DFT (PBEsol) predicts that a suspended (0001)-oriented film, 0.79 nm in thickness, of Co (P63/mmc) (slab of 4 atomic layers, ordered O adlayer (9.6 atoms/nm²) on the top surface, 300 K, transport along [11-20], projected onto atomic spheres) has a proportion of the total ballistic conductance G_bal in the oxygen adlayer of 2.8 %, a fraction of the ballistic conductance carried by layer 1 from the top of 26.7 %, a fraction of the ballistic conductance carried by layer 2 from the top of 23.3 %, a fraction of the ballistic conductance carried by layer 3 from the top of 21.0 % and a fraction of the ballistic conductance carried by layer 4 from the top of 26.2 %.

HSE06 hybrid DFT gives a lithium atom occupying a gallium lattice site next to a phosphorus atom occupying a nitrogen lattice site in wurtzite GaN (P63mc) (charge -1, spin 1/2, about C3v symmetry, nucleus: Ga with 4 N at 1.90 to 1.97 Å and 1 Li at 2.69 Å, 4.7 Å from the atom with the most spin, mean of 3 alike) (remark: the isotropic part lacks core polarization) a principal value of A(⁶⁹Ga) closest to zero of -4.15 MHz, an intermediate-magnitude principal value of the ⁶⁹Ga hyperfine tensor of -4.39 MHz and a ⁶⁹Ga A-tensor eigenvalue of largest magnitude of 4.92 MHz.